Simulation summary

SnGeS2 in P21/c, temperature: 600, carriers: electrons, doping: 19 | strained cells' stresses (r2SCAN+rVV10) | longitudinal elastic constant c_l (input to AMSET): 62 GPa